| compound | symmetry | system | theory | remark | result |
|---|---|---|---|---|---|
| BiSbTe3 | P2/m | Si_{Sb}, ordered alloy, chemical potentials referenced to the elemental phases | rev-vdW-DF2 with HSE06 band edges | an unsure finite-size correction; not checked against measurements | formation energy with Fermi level in mid gap 0.65 eV; most stable charge with Fermi level in mid gap -1 e |
| V_Si near the SiO2/4H-SiC(11-20) interface | - | in 4H-SiC, d = 5.3 Å from interface 1, site CN = 4 (C) | HSE06 | one site in one model; the defect moves or rebonds away from this site | net spin moment (charge state +2) 0.00 μB; shortest distance across the vacancy, C-C (charge state +2) 1.51 Å |